With r2SCAN, we obtain for AlGa3N4 (space group P-43m) a density of 5.427 g/cm3, an avg. NN distance r_NN of 1.914 Å, a lattice parameter a of 4.472 Å, an average distance d_avg from Al to the 4 nearest atoms of 1.892 Å and an average distance d_avg from Ga to the 4 nearest atoms of 1.951 Å.
Calculations on bismuth bromide (space group C2/m, #12) (+1% (001) biaxial strain) with rVV10 yield a strain energy of 0.594 meV/atom and a mean in-plane stress σ_∥ (positive = tensile) of 0.262 GPa.
Calculations on Nb2TaRh (space group P4/mmm, #123) with PET-OMat-S (machine-learned potential) yield a minimum optical phonon frequency ω_min at the Γ point (imaginary modes negative) of 107.8 1/cm.
Calculations on Ag3NbSe3Te (space group R3m) with PBEsol yield a minimum optical phonon frequency ω_min at the Γ point (imaginary modes negative) of 41.93 1/cm, a one-third of the trace of the high-frequency dielectric tensor of 6.627 and a long-wavelength index of refraction (isotropic average) of 2.574.
With HSE06, we obtain for SrZnCdF6 (space group P312, #149) (+2% (0001) biaxial strain) a volume of 15.7 A^3/atom.
Calculations on InAu2Sb (space group Pmmm, #47) with r2SCAN yield a volume of 23.0 A^3/atom.
Calculations on WPd2 (space group Immm, #71) with TM yield a N(E) within ~0.2 eV of E_F of 0.564 states/eV per atom and a Fermi velocity averaged over the Fermi surface of 4.930 10⁵ m/s.
Calculations on Au2InGaTe4 (space group P1, #1) with r²SCAN+D3(BJ) yield a calculated band-gap energy of 0.39 eV.
With vdW-DF2, we obtain for ordered Sn0.4Si0.6 (space group Cm, #8) a volume of 27.8 A^3/atom.
Calculations on FrAgO2 (space group Cmcm) with PBEsol+U yield a Debye temperature Θ_D from the average sound velocity of 149.7 K.
With MACE-MPA-0 (machine-learned potential), we obtain for MoTi3N4 (space group Pmmm) a formation energy per atom of -1.41 eV per atom.
Calculations on BeNa2I3Br (space group Cm, #8) with r2SCAN (remark: doubtful) yield a harmonic average of the effective mass of holes over crystal directions of 1.866 m₀.
With r2SCAN, we obtain for Li2CdI4 (space group P-42m) (+2.4% biaxial strain in the (001) plane, other dimensions held) a calculated band-gap energy of 3.13 eV.
Calculations on Hf2FeRh (space group P4/mmm, #123) with r²SCAN+rVV10 yield a N(E) within ~0.2 eV of E_F of 0.509 states/eV per atom, a Fermi velocity averaged over the Fermi surface of 4.718 10⁵ m/s, a spin polarization near the Fermi level of 40.09 % and a highest spin moment of any atom of 1.525 μ_B.
With r2SCAN, we obtain for ordered Sc0.25Al0.75N (space group R3m, #160) (+1.5% (0001) biaxial strain) a lattice parameter a of 3.214 Å, a lattice constant c of 31.28 Å, a density of 3.240 g/cm3, an avg. NN distance r_NN of 1.918 Å, a smallest first-neighbour distance of aluminum of 1.888 Å and a distance from Al to its farthest first-shell neighbor of 1.950 Å.
Calculations on Sr5Te2S2Se (space group C2/m, #12) with r2SCAN yield a B_0 of 42 GPa.
Calculations on La2NiP2 (space group I4/mmm, #139) (+1.5% (100) biaxial strain) with HSE06 yield a minimum optical phonon frequency ω_min at the Γ point (imaginary modes negative) of 65.59 1/cm.
Calculations on CsZnAs (space group P63/mmc, #194) with GAM yield a minimum optical phonon frequency ω_min at the Γ point (imaginary modes negative) of 19.33 1/cm.
Calculations on In2HfCl2Br4 (space group C2/m, #12) with HSE06 yield a calculated band-gap energy of 3.48 eV.
Calculations on PtIr2Cu3 (space group P-6m2) (+2.25% biaxial strain in the (0001) plane) with r²SCAN-L yield a N(E) within ~0.2 eV of E_F of 1.249 states/eV per atom and a mean in-plane stress σ_∥ (positive = tensile) of 8.418 GPa.
With SG4, we obtain for BaNiSn3 (space group I4mm, #107) a volume of 24.7 A^3/atom.
Calculations on K2CdSiSe4 (space group I-42m, #121) with SCAN yield a formation energy per atom of -1.00 eV per atom.
Calculations on ordered Ba0.5Ca0.5F2 (space group Cmc21, #36) with r2SCAN (remark: doubtful) yield a harmonic average of the effective mass of holes over crystal directions of 5.047 m₀.
Calculations on Cu3Si2 (space group R-3m, #166) (under +2.25% shear between [0001] and [1-100]) with PET-OMAD-S (machine-learned potential) yield a strain energy of 1.035 meV/atom and a shearing stress (τ) of 1.264 GPa.
Calculations on Ga4Se7S (space group P1) with GLLB-SC (remark: doubtful) yield a harmonic average of the effective mass of holes over crystal directions of 1.667 m₀.
With HSE06, we obtain for RbCsAg3AuAs2 (space group Cm) a calculated E_g^dir of 1.324 eV and a harmonic average of the effective mass of holes over crystal directions of 0.462 m₀.
With QSGW, we obtain for rock salt cesium bromide (space group Fm-3m, #225) a calculated band-gap energy of 7.70 eV. As measured, CsBr (Pm-3m) has a band gap of 7.3 eV.
With revTPSS, we obtain for VWAgPt (space group Pmmm, #47) a N(E) within ~0.2 eV of E_F of 0.997 states/eV per atom and a Fermi velocity averaged over the Fermi surface of 3.328 10⁵ m/s.
With PBEsol, we obtain for RbKAuAs (space group P21/m, #11) (-2.25% biaxial strain in (010), no Poisson relaxation) (remark: doubtful) a low-frequency dielectric constant of 12.1.
With PBEsol, we obtain for Li2InO2F (space group P-3m1) a C33 of 127.1 GPa, a C44 of 34.59 GPa, a Poisson's ratio (Hill) of 0.286, a polycrystalline P-wave velocity of 5.474 km/s, a shear sound speed (polycrystalline) of 2.998 km/s and a Debye temperature Θ_D from the average sound velocity of 459.1 K.
Calculations on ordered Sr0.2Ca0.8S (space group C2/m, #12) with r2SCAN (remark: doubtful) yield an electron effective mass of 0.42 m₀.
With r2SCAN, we obtain for delafossite copper indium oxide (+0.75% [11-20] uniaxial strain) a calculated E_g^dir of 1.172 eV.